Calculations on a N–Zn defect pair (N_Si–Zn_Si) in diamond cubic Si [Fd3̄m] (charge 0, spin 1/2, about Cs symmetry, nucleus: Si with 3 Si at 2.33 to 2.36 Å and 1 Zn at 2.39 Å, 3.87 Å from the atom with the most spin) with DD-PBE0 on HSE06 geometries yield a spin-up minus spin-down electron count in the atom's Voronoi cell of 0.008 electrons.